| Compound | Symmetry | Case | Theory | Energy of formation [eV per atom] | experiment |
|---|---|---|---|---|---|
| tetragonal Ca3 N2 | I4/mmm | spin-paired calculation | r2SCAN | -0.65 | Ca3 N2 (pseudo-hexagonal): formation enthalpy -105 kcal/mol, or -0.9106 eV/atom (298 K) |
| BaCu2S2 | Pnma | - | r2SCAN | -1.12 | - |
| monoclinic Mo2 Nb1 Sr1 Te3 | Pm | - | r2SCAN | -0.80 | - |
| orthorhombic Au1 Ir1 Ta5 V1 | Pmm2 | - | r2SCAN | -0.28 | - |
| RbOH·3H2O | Amm2 | - | r2SCAN+rVV10 | -1.20 | - |
| monoclinic Ir2 K1 O6 Sc1 | C2/m | - | r2SCAN | -1.70 | - |
| orthorhombic Cs1 Mg1 Sc1 Se2 Te1 | Cmcm | - | r2SCAN+rVV10 | -1.55 | - |
| monoclinic F6 N1 S2 Sb1 | C2/m | - | r2SCAN+D4 | -1.63 | - |
| trigonal F6 Pb1 Th1 | P31c | - | r2SCAN+rVV10 | -3.73 | - |
| ClF2 | P-1 | - | r2SCAN+rVV10 | -0.62 | - |
| O3-NaTiO$_2$ | R$\bar{3}$m | - | r2SCAN | -2.70 | - |
| cubic Ba2 Gd1 O6 U1 | Fm$\bar{3}$m | - | r2SCAN | -3.50 | - |
| tetragonal Br2 Cl4 K2 Mo1 | I4/m | - | r2SCAN+U+rVV10 | -1.55 | - |
| orthorhombic La4 Mg2 Pd1 Zn3 | Immm | - | r2SCAN | -0.38 | - |
| RuVO5 | P4/n | - | r2SCAN+U | -1.67 | - |
| Th(PO4)Br | P21/c | - | r2SCAN+rVV10 | -3.03 | - |
| monoclinic Ge2 O6 Si1 | C2 | - | r2SCAN+rVV10 | -2.21 | - |
| cubic In1 Pd1 Sn1 | F$\bar{4}$3m | - | r2SCAN | -0.44 | - |
| orthorhombic Ba1 In1 | Cmcm | - | r2SCAN | -0.58 | - |
| orthorhombic Ca2 O1 Pb1 Sr1 | Pmma | - | r2SCAN | -1.72 | - |
| orthorhombic F4 K1 Mo1 | Immm | - | r2SCAN | -2.81 | - |
| tetragonal Ag1 Ga1 O2 | I$\bar{4}$2d | - | HSE06 | -1.24 | - |
| rhombohedral Fe2 Ni1 O6 Tc1 | R3 | - | r2SCAN+U | -1.62 | - |
| orthorhombic In2 S4 Zn1 | C222$_1$ | spin-paired calculation | r2SCAN+rVV10 | -0.77 | - |